Simulation summary

Calculations on the (Cᵢ + Zn_Si) complex in diamond cubic silicon (Fd3̄m) (charge -1, spin 1/2, about C2v symmetry, nucleus: Si with 1 C at 1.80 Å and 3 Si at 2.33 to 2.46 Å, 1.8 Å from the atom with the most spin, mean of 2 alike) with r2SCAN on HSE06 geometries (remark: a lower, rearranged state exists; the isotropic part lacks core polarization) yield a ²⁹Si a_iso of 32.8 MHz and a ²⁹Si anisotropic HFCC A_aniso (A∥ = A_iso + 2A_aniso) of -0.76 MHz.